Calculated properties

- amorphous 3:2:1 indium-gallium-zinc oxide, O atom (bonded to 2 Ga and 1 Zn; 3.32 Å from the defect) at interstitial H (charge +1; as a hydroxyl; nearest metals Ga at 2.4 Å, Ga at 2.6 Å, Ga at 2.6 Å, In at 2.6 Å and In at 2.9 Å): LAK on r2SCAN geometries (remark: such values missed their lab check; a learned potential made the glass; the sign means little, as η is near 1) nuclear quadrupole coupling constant C_Q of ¹⁷O -4.54 MHz
- In-site-doped In₂O₃ (Ia-3) with [Ti]/([Ti] + [In]) = 1.56% (4.8×10²⁰ cm⁻³), periodic array of neutral dopants, site beside 6 O, at the undoped r2SCAN lattice, site symmetry 2, no spin-orbit coupling: DFT (r2SCAN) (remark: not checked against measurements; another form is close in energy, and other methods may prefer it) mean energy of the Ti d level in the conduction band relative to the VBM 3.58 eV, E_bottom(Ti d level in CB) − EV 3.34 eV, high-energy edge of the titanium d level in the conduction band, measured from the top of the valence band 4.02 eV, electron filling of the titanium d level resonant with the conduction band 0.0 %, degree of localisation on Ti of the Ti d level in the conduction band 68 %
- reaction 5 Ni(CH2CHCH2)Cp(g) + 13 Al(C2H5)3(g) → Ni5Al3(s) + 5 Al(C2H5)2Cp(g) + 5 Al(CH2CHCH2)(C2H5)2(g) + 19 C2H4(g) + 19/2 H2(g): optB88-vdW//rev-vdW-DF2 (remark: this method missed its lab check, putting depositions too far uphill) reaction energy (electronic) 7.60 eV, reaction free energy at 200 °C with each gas at 1 bar -7.13 eV, reaction free energy at 300 °C with each gas at 1 bar -9.71 eV, reaction free energy at 400 °C with each gas at 1 bar -12.25 eV
- bare RuAl(110), C atom (bonded to 2 H, C and Ru, and to Ru of the surface) of intact adsorbed (2,4-dimethylpentadienyl)(ethylcyclopentadienyl)ruthenium, coverage 1.00 per nm²: RPBE ΔSCF on r2SCAN+rVV10 geometries (remark: its lab check passed, but had no case like this; partly dissociated, with a bond stretched by over 18%) C 1s binding energy (referenced to the Fermi level, calibrated to one measured line) 284.27 eV